BaRhCu2 (R3m), neutral vacant Rh site (VRh), 32-atom simulation cell; DFT (PBEsol) (remark: doubtful: the average over energy may be far from the value at the Fermi level itself, and can even change the other way); N(E) within ~0.4 eV of EF 0.561 states/eV per atom
Pd3Pt2NiGe3 (Pm); hybrid DFT (HSE06); N(E) within ~0.4 eV of EF 0.189 states/eV per atom
TlF (Pbcm), sheet, 1 layer; DFT (LDA) (remark: doubtful); cleavage energy 0.30 J/m2
LaCoNiAs2 (I-4m2); DFT (r2SCAN) (remark: doubtful: it includes the strain energy of another functional's geometry); E_form -0.83 eV per atom
Al3PAs2 (C2/m); DFT (r2SCAN); θD from the mean sound velocity 435.9 K
AuIn8Bi2, (100) film, about 8 Å thick (on the ordered crystal's own axes), with Sn for the outermost In; v2-sregTM; WF 4.19 eV
Ru2Ir3Zn (P4/mmm), (110) slab, 3.8 Å thick layer; DFT (LDA); N(E) within ~0.2 eV of EF 1.748 states/eV per atom
LaPtNi3Pd (Imma); r2SCAN+rVV10 (remark: doubtful: the cell and its end members may not have kept one structure); mixing energy relative to LaPtPd4 and LaPtNi4 in the Cmmm structure 33.37 meV atom⁻¹
Ta2WMo8 (C2/m), (001) slab, 20.5 Å thick layer; DFT (r2SCAN); N(E) within ~0.2 eV of EF 0.641 states/eV per atom
NbVP (P31m), W on the vanadium site (W_V), 1/9 substitution; AM05; N(E) within ~0.4 eV of EF 0.567 states/eV per atom
NaAuS2O8 (P21/c), neutral S-on-Au antisite, 48-atom cell; WC; net spin magnetisation per cell 1 μ_B; max. atomic spin moment ms 0.556 μ_B
Hf2Zr2C3 (P-1), (001) slab, 5.6 Å thick layer; DFT (r2SCAN); mean nearest-neighbour (NN) spacing 2.226 Å; z_max − z_min of the slab's atomic positions 3.910 Å; minimum interatomic distance 2.213 Å
BaSr2Pd (Cmcm), Na on the Sr site (NaSr), 1/12 substitution; hybrid DFT (HSE06); substitutional energy 0.28 eV
TiCoNi2Al2, (010) thin film, ~12 Å thick, indexed on the ordered crystal's axes, outermost Al replaced by Cu; hybrid DFT (HSE06); WF 4.32 eV
VPt3 (P63/mmc), (0001) slab, 8.9 Å thick layer; TM; WF 5.33 eV
VRh2Ga (I4/mmm); DFT (r2SCAN); E_form -0.62 eV per atom
BeZnSe2 (Pna21), Bi substituting for Se (site 1 of 2), 1 in 16; DFT (r2SCAN); substitutional energy 3.73 eV
Y2Co4Si3P (P4mm); HISS (remark: doubtful: the average over energy may be far from the value at the Fermi level itself, and can even change the other way); spin polarization near EF 3.11 %
A15 Nb3In, Na on the In site (NaIn), 1/8 substitution; mBEEF (remark: doubtful: it includes the strain energy of another functional's geometry); substitutional energy 3.67 eV
Ti4AlN2O (Amm2); DFT (PBEsol); cell volume per atom 11.2 Å^3/atom
Ir4Pt2Al3Co3 (I4/mmm); DFT (PBEsol); E_form -0.41 eV per atom
Cs2IrPdO6 (P-3m1); DFT (r2SCAN) (remark: not the ground state); computed largest gap near EF 0.701 eV; computed occupied-unoccupied gap 0.701 eV
ThAsS (P4/nmm); r2SCAN+SOC (remark: doubtful: it includes the strain energy of another functional's geometry); E_form -1.77 eV per atom
Ti3In (Pmmn), (001) slab, 10.5 Å thick layer; r2SCAN+rVV10; WF 4.16 eV